DFT results

Compound & Space group & Method & Remark & Result \\
\hline
Mg2LaInSi & I4mm & PBEsol & - & second-order elastic constant C33 81.22 GPa; second-order elastic constant C44 34.11 GPa; ħω_p (directional average) 3.720 eV; ħω_p,ab 3.296 eV; unscreened plasma frequency along c 4.449 eV; ⟨ρλ⟩ (orientational average) 16.07 10⁻¹⁶ Ω m² \\
KRbCa2AsSb & P4mm & PBEsol & - & second-order elastic constant C33 33.96 GPa; second-order elastic constant C44 5.56 GPa; Poisson's ratio from the Hill-averaged bulk and shear moduli 0.298; longitudinal sound velocity vl (polycrystalline) 3.338 km s⁻¹; S-wave velocity of the polycrystalline material 1.791 km s⁻¹; Debye temperature from elastic wave velocities 180.2 K \\
BaLaCd2Zn2 & P-3m1 & PBEsol & - & second-order elastic constant C33 48.24 GPa; second-order elastic constant C44 6.59 GPa; ħω_p (directional average) 3.548 eV; ħω_p,ab 4.130 eV; unscreened plasma frequency along c 1.909 eV; ⟨ρλ⟩ (orientational average) 16.48 10⁻¹⁶ Ω m² \\
Mg2ZrCu & I4/mmm & PBEsol & - & second-order elastic constant C33 98.07 GPa; second-order elastic constant C44 56.77 GPa; Poisson's ratio from the Hill-averaged bulk and shear moduli 0.256; longitudinal sound velocity vl (polycrystalline) 5.337 km s⁻¹; S-wave velocity of the polycrystalline material 3.057 km s⁻¹; Debye temperature from elastic wave velocities 380.5 K \\
KGeO6I & P312 & optB88-vdW & - & second-order elastic constant C33 48.52 GPa; second-order elastic constant C44 20.85 GPa; Poisson's ratio from the Hill-averaged bulk and shear moduli 0.275; longitudinal sound velocity vl (polycrystalline) 4.949 km s⁻¹; S-wave velocity of the polycrystalline material 2.758 km s⁻¹; Debye temperature from elastic wave velocities 367.1 K \\
Ga5Al3Sb8 & P3m1 & PBEsol & - & second-order elastic constant C33 113.0 GPa; second-order elastic constant C44 23.64 GPa; Poisson's ratio from the Hill-averaged bulk and shear moduli 0.261; empirically estimated Vickers hardness 4.507 GPa; longitudinal sound velocity vl (polycrystalline) 4.268 km s⁻¹; S-wave velocity of the polycrystalline material 2.427 km s⁻¹ \\
Cu3Ir4Sn2 & P-3m1 & PBEsol & - & second-order elastic constant C33 309.1 GPa; second-order elastic constant C44 39.07 GPa; Poisson's ratio from the Hill-averaged bulk and shear moduli 0.417; longitudinal sound velocity vl (polycrystalline) 4.247 km s⁻¹; S-wave velocity of the polycrystalline material 1.604 km s⁻¹; Debye temperature from elastic wave velocities 222.2 K \\
Sc2ZnHfO6 & R3 & LDA+U & - & second-order elastic constant C33 254.0 GPa; second-order elastic constant C44 66.39 GPa; Poisson's ratio from the Hill-averaged bulk and shear moduli 0.334; longitudinal sound velocity vl (polycrystalline) 6.700 km s⁻¹; S-wave velocity of the polycrystalline material 3.344 km s⁻¹; Debye temperature from elastic wave velocities 499.2 K \\
Y2Zr2Ag & I4/mmm & PBEsol & - & second-order elastic constant C33 101.5 GPa; second-order elastic constant C44 49.46 GPa; Poisson's ratio from the Hill-averaged bulk and shear moduli 0.305; longitudinal sound velocity vl (polycrystalline) 4.271 km s⁻¹; S-wave velocity of the polycrystalline material 2.262 km s⁻¹; Debye temperature from elastic wave velocities 261.2 K \\
Ba2SeH2 & I4/mmm & HISS & - & second-order elastic constant C33 65.82 GPa; second-order elastic constant C44 13.97 GPa; Poisson's ratio from the Hill-averaged bulk and shear moduli 0.285; longitudinal sound velocity vl (polycrystalline) 3.579 km s⁻¹; S-wave velocity of the polycrystalline material 1.962 km s⁻¹; Debye temperature from elastic wave velocities 225.6 K \\
AgTi2As3 & P-4m2 & PBEsol & - & second-order elastic constant C33 194.1 GPa; second-order elastic constant C44 15.21 GPa; Poisson's ratio from the Hill-averaged bulk and shear moduli 0.355 \\
Ti4PN2S & P-6m2 & PBEsol & - & second-order elastic constant C33 380.6 GPa; second-order elastic constant C44 177.2 GPa; Poisson's ratio from the Hill-averaged bulk and shear moduli 0.227; longitudinal sound velocity vl (polycrystalline) 8.879 km s⁻¹; S-wave velocity of the polycrystalline material 5.280 km s⁻¹; Debye temperature from elastic wave velocities 764.7 K \\
KCdI2Br & P4/mmm & LDA & - & second-order elastic constant C33 55.27 GPa; second-order elastic constant C44 8.21 GPa; Poisson's ratio from the Hill-averaged bulk and shear moduli 0.319; longitudinal sound velocity vl (polycrystalline) 3.122 km s⁻¹; S-wave velocity of the polycrystalline material 1.608 km s⁻¹; Debye temperature from elastic wave velocities 161.6 K \\
Ga3Al2P2N3 & R3m & PBEsol & - & second-order elastic constant C33 276.8 GPa; second-order elastic constant C44 54.42 GPa; Poisson's ratio from the Hill-averaged bulk and shear moduli 0.291; empirically estimated Vickers hardness 9.092 GPa; longitudinal sound velocity vl (polycrystalline) 6.950 km s⁻¹; S-wave velocity of the polycrystalline material 3.771 km s⁻¹ \\
Al5As4Sb & I-4m2 & PBEsol & - & second-order elastic constant C33 99.66 GPa; second-order elastic constant C44 46.99 GPa; Poisson's ratio from the Hill-averaged bulk and shear moduli 0.270; empirically estimated Vickers hardness 5.550 GPa; longitudinal sound velocity vl (polycrystalline) 5.510 km s⁻¹; S-wave velocity of the polycrystalline material 3.092 km s⁻¹ \\
CaNiSi3 & I4mm & PBEsol & - & second-order elastic constant C33 188.0 GPa; second-order elastic constant C44 70.31 GPa; ħω_p (directional average) 4.867 eV; ħω_p,ab 5.285 eV; unscreened plasma frequency along c 3.899 eV; ⟨ρλ⟩ (orientational average) 15.20 10⁻¹⁶ Ω m² \\
BeHg4S5 & I-4 & PBEsol & - & second-order elastic constant C33 85.13 GPa; second-order elastic constant C44 31.08 GPa; Poisson's ratio from the Hill-averaged bulk and shear moduli 0.353; longitudinal sound velocity vl (polycrystalline) 3.636 km s⁻¹; S-wave velocity of the polycrystalline material 1.734 km s⁻¹; Debye temperature from elastic wave velocities 205.8 K \\
SrVAsO6 & P312 & PBEsol & - & second-order elastic constant C33 127.7 GPa; second-order elastic constant C44 42.17 GPa; Poisson's ratio from the Hill-averaged bulk and shear moduli 0.319; longitudinal sound velocity vl (polycrystalline) 6.188 km s⁻¹; S-wave velocity of the polycrystalline material 3.192 km s⁻¹; Debye temperature from elastic wave velocities 457.2 K \\
PtSnS2Te2 & P3m1 & rVV10 & doubtful: it relaxed to a cell whose proportions differ from the given one's by over 8% & second-order elastic constant C33 39.13 GPa; second-order elastic constant C44 10.89 GPa; Poisson's ratio from the Hill-averaged bulk and shear moduli 0.363 \\
YPdAg4 & R3m & PBEsol & - & second-order elastic constant C33 179.8 GPa; second-order elastic constant C44 41.82 GPa; Poisson's ratio from the Hill-averaged bulk and shear moduli 0.339; longitudinal sound velocity vl (polycrystalline) 4.232 km s⁻¹; S-wave velocity of the polycrystalline material 2.090 km s⁻¹; Debye temperature from elastic wave velocities 264.9 K \\
SrLaPd2Sb2 & P-3m1 & r2SCAN & - & second-order elastic constant C33 85.77 GPa; second-order elastic constant C44 28.79 GPa; Poisson's ratio from the Hill-averaged bulk and shear moduli 0.332; longitudinal sound velocity vl (polycrystalline) 3.849 km s⁻¹; S-wave velocity of the polycrystalline material 1.932 km s⁻¹; Debye temperature from elastic wave velocities 216.3 K \\
Sc2InN & P63/mmc & PBEsol & - & second-order elastic constant C33 216.0 GPa; second-order elastic constant C44 65.12 GPa; Poisson's ratio from the Hill-averaged bulk and shear moduli 0.222; longitudinal sound velocity vl (polycrystalline) 6.186 km s⁻¹; S-wave velocity of the polycrystalline material 3.699 km s⁻¹; Debye temperature from elastic wave velocities 476.5 K \\
Cd3Hg2ZnS6 & P3m1 & PBEsol & - & second-order elastic constant C33 105.6 GPa; second-order elastic constant C44 15.66 GPa; Poisson's ratio from the Hill-averaged bulk and shear moduli 0.369; longitudinal sound velocity vl (polycrystalline) 3.875 km s⁻¹; S-wave velocity of the polycrystalline material 1.768 km s⁻¹; Debye temperature from elastic wave velocities 205.7 K \\
KNaBa2Br6 & R3 & PBEsol & - & second-order elastic constant C33 15.75 GPa; second-order elastic constant C44 5.82 GPa; Poisson's ratio from the Hill-averaged bulk and shear moduli 0.358; longitudinal sound velocity vl (polycrystalline) 2.431 km s⁻¹; S-wave velocity of the polycrystalline material 1.143 km s⁻¹; Debye temperature from elastic wave velocities 113.7 K \\